Calculated properties

Ag2NiSn (space group P4/nmm, #129)
functional: optB86b-vdW
density of states within about 0.2 eV of the Fermi level: 0.439 states/eV per atom

TiPtIr2Si4 (space group Pm), at 10 GPa
functional: DFT (PBE)
density of states within about 0.2 eV of the Fermi level: 0.417 states/eV per atom